First-principles data

Task: estimate the PBE0-D3(BJ)/SMD//B3LYP-D4 result for F⁻ attack, with NH$_{4}$⁺, on the Si-Si bond of SiH(OH)-Si in water, at an edge site of a ten-atom Si cluster capped with H that models a Si(100) surface (associative mechanism, 3 additional explicit waters, preformed etchant complex at 1 mol/L) (remark: this method missed its lab check; the change with temperature is unreliable; B3LYP-D4 and ωB97M-V disagree, so the saddle may be misplaced).
Answer: log10 of the Eyring rate per bond in s⁻¹ (80 °C, 1 mol/L of preassociated etchant) 3.9

Task: estimate the LC-ωPBE-D3(BJ)/SMD//B3LYP-D4 result for aqueous Si-Si bond oxidation with H$_{2}$O$_{2}$ as the oxidant in the Si(OH)$_{3}$-Si(SiH$_{3}$)$_{2}$GeH$_{3}$ cluster used to model SiGe (reactants plus 3 explicit H2O, etchant conc. 1 M, multistep oxidative route) (remark: this method missed its lab check; the change with temperature is unreliable).
Answer: log10 of the Eyring rate per bond in s⁻¹ (80 °C, 1 mol/L of etchant) -7.9